DFT results

compound  case  functional  remark  spin-up minus spin-down p occupation in the atom's PAW sphere [electrons]
monoclinic HfO2  indium–copper complex (In_Hf–Cu_i), charge -1, spin 1/2, about C1 symmetry, nucleus: O with 1 Cu at 1.97 Å, 2 Hf at 2.07 to 2.12 Å and 1 In at 2.20 Å, 1.97 Å from the atom with the most spin  HSE06  this charge is never the stable one  0.060